Within DD-PBE0, interstitial H in a non-crystalline In-Si-Zn mixed oxide (In:Si:Zn = 3:1:2 by moles of metal) (18 sampled sites that can trap electrons, Fermi level at the conduction band minimum) (remark: a learned potential made the glass; not checked against measurements) is found to have a proportion of sites with equilibrium charge state +1 of 72 % and a proportion of sites with equilibrium charge state -1 of 28 %.